{"formula": "amorphous form of InGaZnO4", "case": "O atom (bonded to 1 Ga and 3 Zn; 2.64 Å from the defect) at interstitial H (charge -1; as H on metal; nearest metals Zn at 1.7 Å, Zn at 1.7 Å, Ga at 2.2 Å, In at 2.8 Å and In at 3.0 Å)", "xc": "LAK on r²SCAN geometries", "remark": "such values missed their lab check; a learned potential made the glass; usually not the lowest form at this charge", "electric quadrupole coupling constant C_Q of the O-17 nucleus [MHz]": 2.27}